V₃As₂O₈ (No. 2) by PBE+U -> magnetic moment 0.00 Bohr magnetons per atom
Ge₂PBr, sheet, both in-plane lattice constants changed by +1.2% by PBEsol -> calculated VBM–CBM gap 0.96 eV